Calculated properties

At the DFT-PBE level, the (100) surface of orthorhombic ZnGeN2 [Pna21] (5.5 Å film) shows a mean distance to the closest neighbouring atom of 1.818 Å, a distance between the top and bottom atomic planes of the slab of 3.915 Å and a smallest interatomic separation of 1.777 Å.
According to DFT-PBE, a (100)-oriented Mn2AlAs surface [No. 4] (14.1 Å film) has a mean distance to the closest neighbouring atom of 2.418 Å, a distance between the top and bottom atomic planes of the slab of 13.40 Å and a smallest interatomic separation of 2.351 Å.
At the DFT (LDA) level, a (11-20) film of SbAs (about 10 Å thick, with Sn for the outermost Sb) shows a mean distance to the closest neighbouring atom of 2.725 Å, a thickness between the outermost atoms of 7.889 Å and a first-neighbor distance from a substitutional site to the film's host atoms of 2.745 Å.
At the DFT-PBEsol level, a (11-20)-oriented InAl4P2As3 surface [No. 160] (6.0 Å film) shows a mean distance to the closest neighbouring atom of 2.410 Å, a distance between the top and bottom atomic planes of the slab of 4.896 Å and a smallest interatomic separation of 2.326 Å.
According to PBE+D3(BJ), a 2D form of MoSeTe [No. 8] (2 layers) has a mean distance to the closest neighbouring atom of 2.596 Å, a thickness between the outermost atoms of 10.39 Å and an average spacing between adjacent layers of 6.792 Å.
At the DFT-PBEsol level, the (11-20) surface of WSiC2 [R3m] (6.2 Å film) shows a mean distance to the closest neighbouring atom of 1.876 Å, a distance between the top and bottom atomic planes of the slab of 4.885 Å and a smallest interatomic separation of 1.798 Å.
According to DFT-PBE, a (11-20)-oriented film of TaN (about 10 Å thick, with Mo for the outermost Ta) has a mean distance to the closest neighbouring atom of 2.163 Å, a thickness between the outermost atoms of 8.533 Å and a first-neighbor distance from a substitutional site to the film's host atoms of 2.046 Å.
According to DFT-PBEsol, the (010) surface of PdAuSn8 [C222] (5.8 Å film) has a mean distance to the closest neighbouring atom of 2.751 Å, a distance between the top and bottom atomic planes of the slab of 2.752 Å and a smallest interatomic separation of 2.741 Å.
According to DFT-PBEsol, a (11-20)-oriented Mg4S3Te surface [No. 156] (6.2 Å film) has a mean distance to the closest neighbouring atom of 2.432 Å, a distance between the top and bottom atomic planes of the slab of 5.087 Å and a smallest interatomic separation of 2.357 Å.
At the DFT-PBEsol level, a (010)-oriented WMo4 surface [No. 69] (4.4 Å film) shows a mean distance to the closest neighbouring atom of 2.550 Å, a distance between the top and bottom atomic planes of the slab of 2.101 Å and a smallest interatomic separation of 2.496 Å.
According to DFT-PBEsol, a (010)-oriented SnGeTe2 surface [No. 8] (6.4 Å film) has a mean distance to the closest neighbouring atom of 2.752 Å, a distance between the top and bottom atomic planes of the slab of 4.285 Å and a smallest interatomic separation of 2.566 Å.
At the DFT-PBEsol level, the (10-10) surface of TiCoSi [P-62m] (20.6 Å film) shows a mean distance to the closest neighbouring atom of 2.386 Å, a distance between the top and bottom atomic planes of the slab of 19.56 Å and a smallest interatomic separation of 2.270 Å.
According to DFT-PBE, a (111) film of NiAs2 (about 10 Å thick, with P for the outermost As) has a mean distance to the closest neighbouring atom of 2.488 Å, a thickness between the outermost atoms of 7.791 Å and a first-neighbor distance from a substitutional site to the film's host atoms of 2.464 Å.
At the DFT-PBE level, the (010) surface of TiMo [Cmmm] (7.0 Å film) shows a mean distance to the closest neighbouring atom of 2.677 Å, a distance between the top and bottom atomic planes of the slab of 4.668 Å and a smallest interatomic separation of 2.674 Å.
According to DFT-PBEsol, the (001) surface of KF [Fm-3m] (16.0 Å film) has a mean distance to the closest neighbouring atom of 2.634 Å, a distance between the top and bottom atomic planes of the slab of 13.28 Å and a smallest interatomic separation of 2.622 Å.
According to DFT-PBEsol, the (11-20) surface of RbGdS2 [R-3m] (6.1 Å film) has a mean distance to the closest neighbouring atom of 2.810 Å, a distance between the top and bottom atomic planes of the slab of 4.613 Å and a smallest interatomic separation of 2.600 Å.
According to DFT-PBEsol, a (10-10)-oriented hcp Al surface [No. 194] (7.4 Å film) has a mean distance to the closest neighbouring atom of 2.808 Å, a distance between the top and bottom atomic planes of the slab of 5.560 Å and a smallest interatomic separation of 2.807 Å.
According to DFT-PBEsol, a (10-10)-oriented LiC6 surface [No. 191] (7.5 Å film) has a mean distance to the closest neighbouring atom of 1.485 Å, a distance between the top and bottom atomic planes of the slab of 6.101 Å and a smallest interatomic separation of 1.292 Å.
According to DFT-PBEsol, a (11-20)-oriented In2NAs surface [No. 156] (3.9 Å film) has a mean distance to the closest neighbouring atom of 2.184 Å, a distance between the top and bottom atomic planes of the slab of 3.199 Å and a smallest interatomic separation of 2.049 Å.
According to PBE+D3(BJ), a 2D form of SrZrTe6 [No. 38] (2 layers) has a mean distance to the closest neighbouring atom of 3.065 Å, a thickness between the outermost atoms of 21.84 Å and an average spacing between adjacent layers of 12.65 Å.
According to DFT-PBEsol, a 2D form of Hf2Zr2Se5S3 has a mean distance to the closest neighbouring atom of 2.579 Å, a thickness between the outermost atoms of 3.202 Å, a unit cell dimension a of 7.367 Å, a unit cell dimension b of 12.75 Å, a Se–neighbour distance averaged over the 3 closest atoms of 2.664 Å and a S–neighbour distance averaged over the 3 closest atoms of 2.540 Å.
At the DFT-PBEsol level, a (010)-oriented Ir2Se3 surface [No. 60] (9.5 Å film) shows a mean distance to the closest neighbouring atom of 2.419 Å, a distance between the top and bottom atomic planes of the slab of 8.990 Å and a smallest interatomic separation of 2.375 Å.
At the DFT (LDA) level, the (10-10) surface of MgSn2Br6 [P-31m] (6.1 Å film) shows a mean distance to the closest neighbouring atom of 2.666 Å, a distance between the top and bottom atomic planes of the slab of 3.974 Å and a smallest interatomic separation of 2.605 Å.
According to DFT-PBE, a (100)-oriented Li2Mg surface [No. 63] (4.9 Å film) has a mean distance to the closest neighbouring atom of 3.006 Å, a distance between the top and bottom atomic planes of the slab of 3.462 Å and a smallest interatomic separation of 3.006 Å.
At the DFT-PBE level, the (100) surface of In3P2As [I-4m2] (6.4 Å film) shows a mean distance to the closest neighbouring atom of 2.588 Å, a distance between the top and bottom atomic planes of the slab of 4.885 Å and a smallest interatomic separation of 2.553 Å.
At the DFT-PBEsol level, a (11-20)-oriented KHgSb surface [No. 194] (7.2 Å film) shows a mean distance to the closest neighbouring atom of 2.956 Å, a distance between the top and bottom atomic planes of the slab of 5.335 Å and a smallest interatomic separation of 2.679 Å.
At the DFT-PBEsol level, a (001)-oriented CoPdGeSi surface [No. 4] (14.1 Å film) shows a mean distance to the closest neighbouring atom of 2.356 Å, a distance between the top and bottom atomic planes of the slab of 13.37 Å and a smallest interatomic separation of 2.286 Å.
According to DFT-PBEsol, the (001) surface of LiGaO2 [I41/amd] (8.5 Å film) has a mean distance to the closest neighbouring atom of 1.974 Å, a distance between the top and bottom atomic planes of the slab of 6.821 Å and a smallest interatomic separation of 1.913 Å.
According to DFT (r2SCAN), a (001)-oriented Cd2P3I surface [No. 15] (14.7 Å film) has a mean distance to the closest neighbouring atom of 2.475 Å, a distance between the top and bottom atomic planes of the slab of 13.87 Å and a smallest interatomic separation of 2.164 Å.
At the DFT-PBEsol level, a (110)-oriented cubic AlN surface [No. 216] (7.7 Å film) shows a mean distance to the closest neighbouring atom of 1.848 Å, a distance between the top and bottom atomic planes of the slab of 6.198 Å and a smallest interatomic separation of 1.793 Å.
At the DFT-PBE level, the (110) surface of La2AuZn [P4/mmm] (5.4 Å film) shows a mean distance to the closest neighbouring atom of 3.049 Å, a distance between the top and bottom atomic planes of the slab of 2.838 Å and a smallest interatomic separation of 3.030 Å.
At the DFT (LDA) level, a (010)-oriented Ta2O5 surface [No. 65] (19.3 Å film) shows a mean distance to the closest neighbouring atom of 1.923 Å, a distance between the top and bottom atomic planes of the slab of 17.42 Å and a smallest interatomic separation of 1.872 Å.